Relaxed structures from a DFT study of these cases:
- N on Si's site with added H near the interface of pseudomorphic Si0.5Ge0.5 on Si(001)
- N on Si's site near the interface of pseudomorphic Si0.5Ge0.5 on Si(001)

They can include metastable forms and reference structures, such as a clean host or a free molecule. Learned potentials proposed many of the starting structures, and made any amorphous part.

A periodic cell (Ge60NSi179, charge -1), relaxed in r2SCAN:
240
Lattice="12.174 0 0 0 12.174 0 0 0 33.1968" pbc="T T T"
Ge 7.904 0.608 0.693
Si 11.585 1.831 0.676
Si 3.038 3.034 0.732
Si 6.664 4.28 0.675
Ge 10.338 5.484 0.671
Ge 1.828 6.683 0.72
Si 5.459 7.977 0.693
Ge 9.113 9.175 0.707
Ge 0.626 10.326 0.703
Si 4.263 11.585 0.727
Ge 0.021 0.033 2.116
Si 3.648 1.218 2.116
Ge 7.245 2.463 2.112
Ge 10.992 3.638 2.104
Si 2.41 4.826 2.117
Ge 6.068 6.12 2.061
Ge 9.781 7.327 2.136
Si 1.224 8.508 2.129
Si 4.888 9.773 2.102
Si 8.476 10.973 2.132
Si 1.861 0.617 3.522
Si 5.443 1.794 3.524
Ge 9.124 3.046 3.527
Si 0.624 4.261 3.527
Ge 4.227 5.478 3.51
Ge 7.897 6.732 3.535
Si 11.633 7.883 3.525
Ge 3.055 9.151 3.517
Si 6.68 10.365 3.518
Ge 10.317 11.56 3.514
Si 0.022 6.066 4.898
Si 3.645 7.305 4.912
Si 7.284 8.563 4.907
Ge 10.99 9.702 4.915
Si 2.463 11.002 4.914
Si 6.079 12.172 4.909
Ge 9.723 1.213 4.998
Ge 1.223 2.429 4.951
Ge 4.863 3.618 4.954
Ge 8.496 4.873 4.973
Si 7.852 0.609 6.338
Ge 1.844 6.653 6.324
Ge 5.474 7.896 6.302
Ge 9.123 9.084 6.335
Ge 0.644 10.409 6.347
Si 4.266 11.589 6.288
Si 11.577 1.81 6.384
Si 3.039 3.048 6.375
Si 6.69 4.212 6.366
Ge 10.395 5.471 6.359
Si 7.271 2.403 7.732
Si 10.995 3.617 7.74
Ge 4.852 9.769 7.713
Ge 8.552 10.98 7.737
Si 0.01 0.029 7.796
Ge 3.658 1.205 7.756
Si 2.466 4.84 7.76
Ge 6.085 6.042 7.766
Si 9.723 7.271 7.772
Ge 1.202 8.511 7.753
Ge 9.141 2.994 9.099
Si 7.927 6.676 9.139
Si 1.824 0.604 9.176
Si 5.49 1.845 9.156
Ge 0.636 4.222 9.173
Si 4.25 5.426 9.166
Ge 11.529 7.882 9.203
Ge 3.036 9.137 9.193
Ge 6.704 10.351 9.162
Si 10.387 11.533 9.156
Si 4.841 3.616 10.549
Ge 8.524 4.849 10.533
Ge 6.115 0.043 10.589
Ge 9.757 1.16 10.58
Si 1.271 2.397 10.591
Si 0.04 6.05 10.588
Ge 3.664 7.245 10.595
Ge 7.318 8.479 10.578
Si 10.923 9.737 10.572
Si 2.406 10.981 10.555
Si 7.946 0.589 12.025
Ge 11.629 1.771 12.01
Si 3.062 3.022 11.976
Ge 6.677 4.187 11.965
Ge 10.381 5.442 11.973
Si 1.83 6.618 11.989
Si 5.496 7.861 11.982
Si 9.133 9.156 11.973
Ge 0.593 10.345 11.963
Ge 4.224 11.578 11.966
Si 3.655 1.228 13.372
Si 7.341 2.39 13.395
Si 2.444 4.821 13.379
Ge 6.065 6.044 13.411
Ge 9.709 7.306 13.369
Ge 1.23 8.467 13.367
Ge 4.897 9.703 13.359
Si 8.571 10.95 13.377
Si 0.016 12.12 13.444
Ge 10.957 3.602 13.458
Ge 1.879 0.563 14.811
Ge 5.488 1.799 14.786
Si 9.093 2.983 14.835
Si 0.653 4.236 14.782
Si 4.228 5.424 14.806
Si 7.924 6.61 14.777
Ge 11.55 7.916 14.818
Ge 3.078 9.061 14.824
Ge 6.748 10.342 14.791
Si 10.364 11.526 14.79
Ge 1.222 2.426 16.221
Si 4.864 3.634 16.184
Si 8.522 4.82 16.177
Ge 0.037 6.042 16.203
Si 3.683 7.229 16.208
Ge 7.347 8.433 16.176
Si 10.963 9.756 16.21
Si 6.086 12.15 16.209
Ge 9.679 1.121 16.257
Ge 2.526 10.905 16.309
Si 6.697 4.204 17.54
Si 11.542 1.788 17.597
Si 3.085 3.018 17.593
Si 10.346 5.416 17.552
Si 1.875 6.686 17.593
Si 5.5 7.859 17.569
Si 9.162 9.097 17.573
Si 0.598 10.334 17.598
Si 7.82 0.46 17.694
Si 4.415 11.504 17.71
Si 7.252 2.384 18.942
Si 10.939 3.618 18.939
Si 2.461 4.853 18.943
Si 6.119 6.033 18.902
Si 9.805 7.267 18.895
Si 1.332 8.548 18.941
Si 3.666 1.194 18.968
Si 12.071 12.127 18.958
Si 5.251 9.68 19.053
Si 8.247 10.681 19.055
N 6.896 9.742 19.836
Si 7.946 6.691 20.238
Si 1.778 0.59 20.281
Si 9.096 3.021 20.279
Si 0.606 4.256 20.278
Si 4.279 5.503 20.29
Si 11.629 7.923 20.269
Si 3.216 9.202 20.287
Si 10.169 11.502 20.291
Si 5.455 1.827 20.368
Si 7.254 8.688 21.282
Si 1.204 2.434 21.64
Si 8.514 4.874 21.624
Si 0.006 6.093 21.634
Si 3.654 7.337 21.632
Si 10.962 9.745 21.628
Si 6.095 12.141 21.609
Si 9.68 1.201 21.657
Si 4.858 3.687 21.651
Si 2.472 10.984 21.652
Si 5.523 8.05 22.856
Si 9.028 9.208 22.851
Si 7.825 0.669 22.997
Si 11.532 1.838 22.98
Si 3.027 3.072 23
Si 6.687 4.306 22.997
Si 10.332 5.505 22.977
Si 1.824 6.725 22.989
Si 0.616 10.377 22.977
Si 4.286 11.665 22.991
Si 12.163 0.025 24.347
Si 10.941 3.68 24.344
Si 2.425 4.904 24.348
Si 6.103 6.199 24.271
Si 9.666 7.373 24.262
Si 1.202 8.553 24.341
Si 4.859 9.8 24.304
Si 8.494 11.005 24.306
Si 3.628 1.259 24.372
Si 7.299 2.49 24.371
Si 1.802 0.655 25.719
Si 5.466 1.873 25.712
Si 9.123 3.088 25.724
Si 0.593 4.298 25.704
Si 4.276 5.549 25.659
Si 7.901 6.742 25.687
Si 11.51 7.961 25.656
Si 3.044 9.168 25.68
Si 6.683 10.38 25.683
Si 10.321 11.589 25.686
Si 4.87 3.714 27.046
Si 12.135 6.136 27.039
Si 3.64 7.344 27.048
Si 6.077 0.031 27.055
Si 9.728 1.244 27.062
Si 1.196 2.478 27.076
Si 8.514 4.918 27.066
Si 7.29 8.56 27.056
Si 10.935 9.772 27.056
Si 2.426 10.989 27.052
Si 7.9 0.634 28.423
Si 11.55 1.856 28.433
Si 3.04 3.093 28.412
Si 6.689 4.295 28.427
Si 10.335 5.518 28.431
Si 1.804 6.736 28.402
Si 5.465 7.938 28.415
Si 9.114 9.161 28.427
Si 0.6 10.376 28.41
Si 4.252 11.594 28.416
Si 0.003 0.027 29.785
Si 3.646 1.254 29.773
Si 7.29 2.457 29.789
Si 10.943 3.681 29.792
Si 2.421 4.91 29.777
Si 6.07 6.114 29.788
Si 9.722 7.336 29.795
Si 1.207 8.557 29.78
Si 4.859 9.762 29.775
Si 8.511 10.987 29.792
Si 0.61 4.277 31.145
Si 11.556 7.941 31.142
Si 3.041 9.153 31.146
Si 6.677 10.369 31.145
Si 10.351 11.592 31.142
Si 1.833 0.63 31.154
Si 5.459 1.85 31.154
Si 9.119 3.06 31.151
Si 4.246 5.505 31.157
Si 7.891 6.718 31.154
Si 6.05 0.011 32.509
Si 9.76 1.24 32.513
Si 1.23 2.453 32.524
Si 4.836 3.668 32.529
Si 8.476 4.874 32.504
Si -0.001 6.109 32.484
Si 3.66 7.338 32.518
Si 7.272 8.543 32.512
Si 10.952 9.766 32.498
Si 2.468 10.979 32.519

A periodic cell (Ge60NSi179, charge -1), relaxed in r2SCAN:
240
Lattice="12.174 0 0 0 12.174 0 0 0 33.1968" pbc="T T T"
Ge 7.916 0.601 0.693
Si 11.596 1.823 0.677
Si 3.051 3.028 0.734
Si 6.683 4.269 0.673
Ge 10.353 5.475 0.669
Ge 1.842 6.676 0.719
Si 5.474 7.967 0.692
Ge 9.125 9.166 0.703
Ge 0.637 10.318 0.701
Si 4.275 11.578 0.729
Ge 0.024 0.024 2.116
Si 3.651 1.21 2.118
Ge 7.249 2.454 2.113
Ge 10.995 3.631 2.105
Si 2.414 4.82 2.117
Ge 6.076 6.109 2.058
Ge 9.785 7.318 2.133
Si 1.229 8.501 2.128
Si 4.893 9.764 2.101
Si 8.48 10.964 2.129
Si 1.859 0.615 3.522
Si 5.441 1.794 3.524
Ge 9.123 3.044 3.528
Si 0.623 4.259 3.527
Ge 4.227 5.477 3.507
Ge 7.897 6.73 3.533
Si 11.633 7.88 3.522
Ge 3.055 9.15 3.516
Si 6.68 10.364 3.516
Ge 10.315 11.557 3.513
Si 0.015 6.064 4.897
Si 3.638 7.304 4.912
Si 7.275 8.561 4.904
Ge 10.981 9.697 4.913
Si 2.455 11.001 4.915
Si 6.069 12.171 4.908
Ge 9.714 1.21 4.997
Ge 1.213 2.427 4.951
Ge 4.85 3.618 4.952
Ge 8.485 4.872 4.974
Si 7.837 0.615 6.335
Ge 1.832 6.657 6.324
Ge 5.462 7.902 6.302
Ge 9.108 9.086 6.332
Ge 0.63 10.409 6.344
Si 4.253 11.594 6.289
Si 11.562 1.812 6.383
Si 3.023 3.053 6.376
Si 6.67 4.221 6.364
Ge 10.382 5.474 6.357
Si 7.244 2.412 7.726
Si 10.972 3.62 7.737
Ge 4.831 9.773 7.713
Ge 8.527 10.983 7.731
Si 12.16 0.029 7.79
Ge 3.637 1.21 7.757
Si 2.444 4.845 7.763
Ge 6.06 6.049 7.77
Si 9.699 7.273 7.769
Ge 1.181 8.514 7.754
Ge 9.106 3.013 9.091
Si 7.901 6.686 9.14
Si 10.357 11.542 9.149
Si 1.795 0.607 9.17
Si 5.465 1.86 9.157
Ge 0.607 4.229 9.173
Si 4.221 5.441 9.172
Ge 11.5 7.89 9.199
Ge 3.012 9.146 9.195
Ge 6.678 10.363 9.162
Ge 8.49 4.861 10.54
Ge 6.08 0.055 10.588
Ge 9.704 1.174 10.558
Si 1.234 2.397 10.583
Si 4.812 3.632 10.552
Si 12.172 6.058 10.586
Ge 3.624 7.26 10.607
Ge 7.286 8.489 10.579
Si 10.885 9.746 10.565
Si 2.374 10.989 10.556
Si 7.907 0.606 12.023
Ge 11.564 1.793 11.98
Si 3.024 3.027 11.962
Ge 6.644 4.208 11.98
Ge 10.339 5.468 11.986
Si 1.774 6.635 11.993
Si 5.462 7.878 11.985
Si 9.096 9.174 11.974
Ge 0.548 10.358 11.952
Ge 4.189 11.593 11.968
Si 3.62 1.247 13.371
Si 7.301 2.401 13.403
Si 2.395 4.823 13.357
Ge 6.028 6.07 13.428
Ge 9.656 7.333 13.388
Ge 1.152 8.484 13.375
Ge 4.855 9.717 13.362
Si 8.52 10.966 13.378
Si 12.11 12.145 13.402
Ge 10.914 3.613 13.451
Ge 1.784 0.607 14.739
Ge 5.457 1.802 14.807
Si 9.055 3.008 14.838
Si 0.606 4.258 14.771
Si 4.17 5.423 14.78
Si 7.874 6.664 14.815
Ge 3.015 9.066 14.797
Ge 6.702 10.364 14.802
Si 10.309 11.544 14.788
Ge 11.468 7.965 14.867
Ge 1.196 2.451 16.203
Si 4.841 3.661 16.182
Si 8.488 4.852 16.175
Ge 12.153 6.058 16.198
Si 3.61 7.219 16.168
Ge 7.258 8.478 16.237
Ge 2.393 10.944 16.194
Si 6.034 12.146 16.245
Ge 9.655 1.145 16.254
Si 10.828 9.806 16.28
Si 6.666 4.277 17.547
Si 11.529 1.819 17.591
Si 3.07 3.022 17.585
Si 10.293 5.457 17.563
Si 1.821 6.68 17.577
Si 5.356 7.904 17.554
Si 0.538 10.343 17.573
Si 4.237 11.472 17.588
Si 7.808 0.501 17.708
Si 9.01 9.191 17.713
Si 12.164 0.002 18.938
Si 3.683 1.165 18.912
Si 7.288 2.451 18.91
Si 10.934 3.657 18.934
Si 2.449 4.854 18.93
Si 6.066 6.116 18.901
Si 9.72 7.306 18.916
Si 1.184 8.512 18.914
Si 4.921 9.709 18.94
Si 8.334 10.911 19.281
Si 3.055 9.11 20.189
Si 1.848 0.59 20.277
Si 5.55 1.668 20.276
Si 9.099 3.106 20.29
Si 0.611 4.26 20.277
Si 4.292 5.428 20.283
Si 7.85 6.88 20.26
Si 11.544 7.917 20.277
Si 10.34 11.6 20.314
N 7.282 10.561 20.729
Si 7.347 8.908 21.501
Si 6.366 11.921 21.52
Si 1.249 2.432 21.627
Si 4.927 3.562 21.619
Si 8.496 4.994 21.613
Si 0.017 6.101 21.631
Si 3.68 7.312 21.594
Si 10.998 9.768 21.648
Si 2.494 10.918 21.6
Si 9.767 1.279 21.659
Si 5.543 8.04 22.863
Si 4.402 11.506 22.868
Si 7.964 0.624 23.006
Si 11.606 1.853 23
Si 3.085 3.035 22.976
Si 6.717 4.285 22.975
Si 10.356 5.505 22.981
Si 1.864 6.705 22.973
Si 9.162 9.174 22.989
Si 0.671 10.355 22.983
Si 0.042 0.007 24.341
Si 3.746 1.179 24.261
Si 7.338 2.462 24.34
Si 10.983 3.68 24.345
Si 2.473 4.876 24.328
Si 6.128 6.173 24.258
Si 9.759 7.331 24.34
Si 1.25 8.525 24.345
Si 4.897 9.747 24.339
Si 8.581 10.985 24.373
Si 1.901 0.606 25.657
Si 5.511 1.837 25.683
Si 9.164 3.055 25.707
Si 0.645 4.283 25.697
Si 4.308 5.528 25.653
Si 7.932 6.713 25.686
Si 11.591 7.93 25.702
Si 3.073 9.141 25.701
Si 6.729 10.362 25.697
Si 10.4 11.582 25.728
Si 1.268 2.439 27.029
Si 4.903 3.683 27.024
Si 6.115 0.014 27.056
Si 9.775 1.234 27.076
Si 8.541 4.884 27.056
Si 0.026 6.103 27.065
Si 3.677 7.315 27.056
Si 7.327 8.533 27.06
Si 10.989 9.748 27.079
Si 2.467 10.969 27.055
Si 7.936 0.618 28.424
Si 11.616 1.838 28.414
Si 3.079 3.07 28.401
Si 6.717 4.265 28.417
Si 10.368 5.489 28.421
Si 1.852 6.712 28.425
Si 5.499 7.917 28.419
Si 9.149 9.139 28.429
Si 0.645 10.364 28.426
Si 4.287 11.579 28.419
Si 0.035 0.014 29.788
Si 3.673 1.237 29.773
Si 7.317 2.438 29.789
Si 10.987 3.659 29.78
Si 2.459 4.882 29.782
Si 6.098 6.087 29.782
Si 9.749 7.309 29.789
Si 1.243 8.54 29.789
Si 4.887 9.744 29.775
Si 8.537 10.968 29.791
Si 9.152 3.043 31.14
Si 0.638 4.264 31.146
Si 7.915 6.699 31.15
Si 11.58 7.926 31.138
Si 6.701 10.355 31.145
Si 10.374 11.581 31.14
Si 1.859 0.62 31.157
Si 5.483 1.836 31.156
Si 4.276 5.486 31.16
Si 3.07 9.142 31.152
Si 9.776 1.226 32.512
Si 1.246 2.442 32.527
Si 4.856 3.652 32.533
Si 8.499 4.856 32.497
Si 0.019 6.097 32.483
Si 3.681 7.322 32.518
Si 7.289 8.526 32.508
Si 10.967 9.752 32.493
Si 2.485 10.968 32.522
Si 6.066 12.17 32.509

A periodic cell (Ge60NSi179, net moment 1 μB), relaxed in r2SCAN:
240
Lattice="12.174 0 0 0 12.174 0 0 0 33.1968" pbc="T T T"
Ge 7.896 0.595 0.697
Si 11.577 1.815 0.681
Si 3.032 3.021 0.734
Si 6.661 4.265 0.675
Ge 10.334 5.468 0.673
Ge 1.822 6.668 0.72
Si 5.454 7.961 0.693
Ge 9.105 9.159 0.708
Ge 0.614 10.307 0.703
Si 4.255 11.57 0.73
Ge 0.018 0.019 2.116
Si 3.647 1.208 2.117
Ge 7.244 2.454 2.114
Ge 10.991 3.628 2.106
Si 2.409 4.817 2.118
Ge 6.07 6.109 2.06
Ge 9.781 7.316 2.136
Si 1.223 8.497 2.129
Si 4.888 9.762 2.101
Si 8.475 10.962 2.132
Si 1.859 0.615 3.52
Si 5.441 1.793 3.524
Ge 9.123 3.043 3.528
Si 0.623 4.259 3.527
Ge 4.228 5.476 3.507
Ge 7.897 6.73 3.534
Si 11.633 7.882 3.526
Ge 3.053 9.15 3.515
Si 6.679 10.364 3.517
Ge 10.314 11.558 3.516
Si 6.084 0.002 4.908
Si 0.026 6.068 4.897
Si 3.65 7.308 4.908
Si 7.29 8.566 4.904
Ge 10.996 9.706 4.916
Si 2.47 11.008 4.912
Ge 9.728 1.216 4.999
Ge 1.226 2.431 4.95
Ge 4.867 3.622 4.952
Ge 8.501 4.875 4.973
Si 7.856 0.62 6.338
Ge 1.849 6.665 6.32
Ge 5.479 7.907 6.297
Ge 9.127 9.094 6.332
Ge 0.651 10.427 6.343
Si 4.271 11.602 6.286
Si 11.581 1.821 6.385
Si 3.042 3.061 6.372
Si 6.694 4.221 6.363
Ge 10.399 5.481 6.358
Si 7.277 2.419 7.732
Si 11.003 3.633 7.739
Ge 1.216 8.532 7.743
Ge 4.865 9.784 7.707
Ge 8.564 10.994 7.734
Si 0.022 0.049 7.798
Ge 3.67 1.223 7.753
Si 2.474 4.857 7.757
Ge 6.094 6.056 7.759
Si 9.732 7.286 7.768
Ge 9.146 3.019 9.098
Si 7.934 6.698 9.132
Si 1.838 0.635 9.176
Si 5.497 1.872 9.159
Ge 0.643 4.249 9.171
Si 4.26 5.448 9.159
Ge 11.543 7.913 9.188
Ge 3.05 9.161 9.184
Ge 6.714 10.374 9.158
Si 10.397 11.555 9.154
Ge 8.53 4.878 10.531
Si 2.428 11.008 10.544
Ge 6.128 0.069 10.585
Ge 9.768 1.187 10.573
Si 1.294 2.435 10.593
Si 4.851 3.65 10.552
Si 0.057 6.092 10.573
Ge 3.685 7.274 10.585
Ge 7.333 8.505 10.572
Si 10.939 9.762 10.567
Ge 10.39 5.507 11.95
Ge 0.617 10.373 11.947
Si 7.957 0.627 12.018
Ge 11.644 1.808 11.994
Si 3.078 3.071 11.993
Ge 6.683 4.23 11.972
Si 1.853 6.648 11.975
Si 5.513 7.895 11.976
Si 9.145 9.19 11.967
Ge 4.238 11.613 11.963
Ge 1.26 8.495 13.348
Si 3.674 1.266 13.372
Si 7.354 2.43 13.389
Ge 10.991 3.673 13.407
Si 2.473 4.885 13.402
Ge 6.08 6.094 13.425
Ge 9.712 7.351 13.378
Ge 4.916 9.738 13.351
Si 8.584 10.988 13.366
Si 0.044 12.153 13.416
Ge 1.893 0.599 14.801
Ge 5.503 1.837 14.794
Si 9.131 3.087 14.768
Si 0.662 4.288 14.77
Si 4.255 5.506 14.849
Si 7.923 6.679 14.808
Ge 11.58 7.951 14.794
Ge 3.102 9.087 14.814
Ge 6.76 10.389 14.785
Si 10.392 11.567 14.753
Ge 9.77 1.242 16.134
Si 6.113 0.009 16.219
Ge 1.245 2.476 16.195
Si 4.883 3.684 16.185
Si 8.534 4.871 16.173
Ge 0.035 6.083 16.203
Ge 7.337 8.511 16.218
Si 11 9.797 16.17
Si 3.717 7.323 16.281
Ge 2.545 10.928 16.283
Si 7.937 0.631 17.535
Si 6.707 4.267 17.544
Si 9.208 9.154 17.542
Si 11.575 1.849 17.573
Si 3.096 3.062 17.575
Si 10.333 5.479 17.567
Si 1.873 6.709 17.597
Si 0.622 10.36 17.577
Si 5.527 7.992 17.705
Si 4.412 11.532 17.709
Si 8.656 11.012 18.819
Si 0.027 0.023 18.915
Si 3.678 1.223 18.925
Si 7.305 2.429 18.908
Si 10.942 3.663 18.929
Si 2.453 4.866 18.941
Si 6.095 6.075 18.926
Si 9.745 7.329 18.917
Si 1.234 8.533 18.931
Si 5.065 9.797 19.264
Si 1.848 0.603 20.281
Si 5.532 1.666 20.276
Si 9.096 3.1 20.279
Si 0.604 4.261 20.28
Si 4.286 5.418 20.3
Si 7.853 6.856 20.266
Si 11.568 7.925 20.285
Si 3.057 9.117 20.315
Si 10.368 11.609 20.265
N 6.245 10.19 20.621
Si 7.056 8.791 21.5
Si 6.058 11.803 21.496
Si 9.698 1.239 21.624
Si 1.2 2.423 21.633
Si 4.891 3.543 21.634
Si 8.468 4.966 21.62
Si 12.15 6.086 21.639
Si 10.91 9.759 21.621
Si 3.624 7.255 21.655
Si 2.392 10.933 21.657
Si 7.846 0.489 22.886
Si 8.998 9.193 22.886
Si 11.532 1.825 22.987
Si 3.031 3.021 22.989
Si 6.679 4.248 22.982
Si 10.309 5.49 22.982
Si 1.792 6.677 23.006
Si 5.438 7.917 22.987
Si 0.553 10.344 23.001
Si 4.238 11.523 22.984
Si 3.641 1.194 24.337
Si 7.263 2.362 24.27
Si 10.921 3.653 24.339
Si 6.062 6.079 24.335
Si 9.648 7.342 24.275
Si 12.138 0.002 24.356
Si 2.411 4.849 24.351
Si 1.176 8.516 24.351
Si 4.818 9.715 24.371
Si 8.497 10.952 24.355
Si 1.806 0.599 25.7
Si 5.46 1.813 25.691
Si 9.087 2.995 25.665
Si 0.575 4.253 25.704
Si 4.234 5.476 25.702
Si 7.882 6.688 25.694
Si 11.491 7.924 25.67
Si 2.995 9.119 25.726
Si 6.662 10.334 25.705
Si 10.319 11.56 25.718
Si 8.49 4.838 27.033
Si 12.124 6.093 27.042
Si 9.712 1.21 27.073
Si 1.196 2.429 27.062
Si 4.854 3.643 27.054
Si 3.616 7.292 27.072
Si 7.275 8.509 27.066
Si 10.924 9.733 27.072
Si 2.404 10.954 27.074
Si 6.063 12.165 27.064
Si 7.884 0.6 28.431
Si 11.547 1.818 28.427
Si 3.026 3.041 28.42
Si 6.675 4.249 28.422
Si 10.313 5.456 28.41
Si 1.782 6.694 28.42
Si 5.448 7.899 28.425
Si 9.098 9.121 28.433
Si 0.581 10.344 28.43
Si 4.236 11.562 28.427
Si 3.632 1.216 29.789
Si 7.28 2.425 29.796
Si 10.941 3.644 29.788
Si 2.413 4.869 29.781
Si 6.061 6.074 29.786
Si 9.707 7.285 29.781
Si 1.196 8.523 29.791
Si 4.848 9.73 29.781
Si 8.498 10.953 29.796
Si 12.162 12.171 29.794
Si 0.601 4.247 31.149
Si 11.538 7.906 31.137
Si 6.666 10.343 31.15
Si 10.335 11.566 31.148
Si 1.819 0.601 31.164
Si 5.449 1.825 31.162
Si 9.115 3.032 31.15
Si 4.238 5.475 31.158
Si 7.881 6.688 31.152
Si 3.03 9.127 31.152
Si 9.753 1.218 32.518
Si 1.223 2.431 32.53
Si 4.831 3.647 32.534
Si 8.475 4.85 32.503
Si 12.168 6.085 32.485
Si 3.657 7.314 32.519
Si 7.267 8.518 32.511
Si 10.941 9.738 32.495
Si 2.459 10.954 32.526
Si 6.044 12.163 32.514
